Computed values

Calculations on bis(acetylacetonato)dicarbonylruthenium adsorbed on a full inhibitor layer of acetic acid (bound by AcOH + OH* → C2H3O2* + H2O; 3.4 per nm²), less one molecule per cell, on a-SiO2 (4.1 OH/nm²) (1.45 nm² cell, gas at 10 Pa) with transition-state theory on HSE06-D3(BJ)//r2SCAN+rVV10 (remark: not checked against measurements; one patch of a glass that a learned potential made; the slab has a lower form; with estimated vibrations) yield a log10(θ) at adsorption-desorption equilibrium for the intact molecule, 250 °C, reactions ignored of -5.4.
With r2SCAN + T-matrix and Boltzmann transport, we obtain for a Ru(B) center in zincblende boron monophosphide (charge +1, no free-carrier scattering, 1e20 defects/cm³) (remark: this method missed its lab check on dopants that give free carriers) a κph at T = 200 K of 217 W/(m·K), a κph at T = 400 K of 116 W/(m·K) and a κph at T = 600 K of 84.7 W/(m·K).
With transition-state theory on optB88-vdW//r2SCAN+rVV10, we obtain for the reaction [C5H6O2]H* + Ru(EtCp)2 → [C5H6O2]Ru(EtCp)* + EtCpH (Ru(EtCp)2 = bis(ethylcyclopentadienyl)ruthenium) at a full inhibitor layer of acetylacetone (enol) (bound by Hacac → C5H7O2* + ½ H2; 2.5 per nm²), less one molecule per cell, on pristine Ru(0001) (1.57 nm² cell, gas at 10 Pa) (remark: not checked against measurements; no saddle was found; the products lie above the transition state; with estimated vibrations) a log10 of the net rate per site in s⁻¹ at 150 °C, ignoring competing reactions of 1.7, a log10 of the net rate per site in s⁻¹ at 250 °C, ignoring competing reactions of 1.2 and a log10 of the net rate per site in s⁻¹ at 350 °C, ignoring competing reactions of 0.8.
With rev-vdW-DF2, we obtain for the reaction Mo((CH3)3CN)Cl2* → MoCl2* + (CH3)3CN* on Mo(110) (remark: this method missed its lab check; a bond is so stretched that an adsorbate may be little more than its pieces) an activation energy from the adsorbed reactant of 0.54 eV.
With LAK on r2SCAN geometries, we obtain for an O atom (bonded to 2 In and 2 Zn; 3.11 Å from the defect) at an O vacancy holding two H (charge 0; as two H on metals; the missing O was bonded to 3 In and 1 Zn; nearest metals In at 2.0 Å, In at 2.5 Å, Zn at 2.5 Å, In at 2.7 Å and In at 2.8 Å) in a-In–Ga–Zn–O with cation ratio In:Ga:Zn = 5:1:3 (remark: such values missed their lab check; a learned potential made the glass; includes a lasting rearrangement of the glass) a NQCC C_Q for ¹⁷O of 2.60 MHz.
Calculations on P21/c Hf0.5Zr0.5O2 with 12.5% of the cations replaced by Gd and 12.5% by Ta (stress-free, one quasi-random Hf12Zr12Gd4Ta4O64 cell) with HSE (remark: not checked against measurements; 4f levels left out) yield a calculated E_gap (counting any defect levels) of 5.0 eV.
With DD-r2SCAN, we obtain for the H(i)-V(O) complex in zircon-type ZrSiO4 (in its lowest form at each charge) (remark: not checked against measurements) a relaxation volume for q = -3, EF at the VBM of 5.9 Å^3, a relaxation volume (charge state -3, electron reservoir at the CBM) of -7.0 Å^3, a sensitivity of the defect formation energy to biaxial tensile strain in the (001) plane, charge state -3, electron chemical potential at the VBM of -30 meV/%, a lowest slope of formation energy vs. tensile strain among defect orientations, uniaxial stress along [100], charge -3, Fermi level at the valence band maximum of -51 meV/% and a max. dE_f/dε over orientations (uniaxial stress ∥ [100], tensile ε > 0, q = -3, EF = E_VBM) of 22 meV/%.
Calculations on gaseous Ir(Me-amd)(cod) (name: (1,5-cyclooctadiene)(N,N'-dimethylacetamidinato)iridium) with ωB97M-V//ωB97X-D3(BJ) (remark: not checked against measurements) yield a vertical IP of 6.62 eV and an adiabatic ionization energy of 6.38 eV.